[PET-OMat-S (machine-learned potential)] Au4In3SnSb4 (space group Cm), Ga substituting for In (next to 4 Au, 3 Sb and 3 Sn), 1 in 9: substitution energy E_sub = 0.09 eV